Computed values

When Fe4ScP2 [P42/mnm] is calculated with HISS, the density of states within about 0.4 eV of the Fermi level is 0.227 states/eV per atom, the spin polarisation near the Fermi level is -54.19 % and the largest spin moment on one atom is 2.821 μB.
We ran r2SCAN on ordered Hf1.5Zr0.5Pd(110) [P4mm] (thickness t = 4.6 Å) and found that its density of states within about 0.2 eV of the Fermi level is 1.037 states/eV per atom.
When neutral V_{W} (next to 4 Mo and 4 W) in ordered W0.75Mo0.25 [P4/mmm] (32 atoms per supercell) is calculated with HSE06, the density of states within about 0.4 eV of the Fermi level is 0.393 states/eV per atom.
When Li_{Cu} in Cu2SrSi2 [I4/mmm] (1 in every 10 substituted) is calculated with r2SCAN+D3(BJ)-ATM+SOC, the substitution energy is 0.0 eV.
When Pt_{Ag} in Ag2AuCa4 [R-3m] (1 in every 8 substituted) is calculated with PBEsol, the density of states within about 0.4 eV of the Fermi level is 0.662 states/eV per atom.
When Al4Y3Ge2 [P31m] is calculated with PBEsol, the density of states within about 0.4 eV of the Fermi level is 0.408 states/eV per atom.
When neutral Y_{Ga} in GaIr3Y2 [R-3m] (48 atoms per supercell, pure elements as reference) is calculated with SevenNet-0 (machine-learned potential), the formation energy is 1.3 eV.
We ran HSE06 on AuKTe2 [P4/mbm] and found that its computed band gap is 1.3 eV.
When Ir3Mn [Pm-3m] is calculated with PBEsol+DMFT, the largest lasting moment of a d shell in the paramagnet is 1.636 μB and the largest instantaneous moment of a d shell is 2.569 μB.
When Bi2InSr [P4/mmm] is calculated with r2SCAN+SOC, the density of states within about 0.4 eV of the Fermi level is 0.423 states/eV per atom.
When Sn4CuNi2 [R-3m] is calculated with r2SCAN, the density of states within about 0.2 eV of the Fermi level is 0.320 states/eV per atom.
When P_{S} (next to 1 Ga, 1 Mg and 2 Sc) in GaScMgS4 [Imma] (1 in every 16 substituted) is calculated with HSE06, the computed widest gap near the Fermi level is 0.805 eV, the computed gap between filled and empty levels is 0.805 eV, the net spin moment of the cell is 1 μB and the largest spin moment on one atom is 0.429 μB.